DFT results

AgAlNi in Cmcm, No. 63 | GGA-PBEsol | Debye temperature derived from elastic moduli 314.9 K